Compound	Space group	Theory	Cell volume per atom [A^3/atom]
tetragonal CoNi2	I41/amd, tetragonal	r2SCAN	11
Ba2PtF6	Cmce	r2SCAN	18
monoclinic TiVS3	P21/m, monoclinic	r2SCAN	18
orthorhombic ZrTi	Pmma, orthorhombic	r2SCAN	20
Mg7Rh2In2	Immm	r2SCAN	20
orthorhombic Nd3SbO7	Cmcm, orthorhombic	r2SCAN	14
tetragonal PrCo2As2	I4/mmm, tetragonal	r2SCAN	17
TiNi5As	P4/mmm	r2SCAN	12
monoclinic RbPaOSe2	P21/m, monoclinic	r2SCAN+rVV10	29
orthorhombic Mg2HfPd2	Cmmm, orthorhombic	r2SCAN	20
orthorhombic Sr2PtO4	Cmce, orthorhombic	r2SCAN	14
monoclinic PdPtAl2	P21, monoclinic	r2SCAN	14
cubic CsBaRhF6	F-43m, cubic	r2SCAN	17
monoclinic Li2Ca3NpO6	C2/m, monoclinic	r2SCAN	13
Co2Ni4Rh3	P-1	r2SCAN	12
rhombohedral K4RhIr3Se8	R-3m, rhombohedral	r2SCAN	23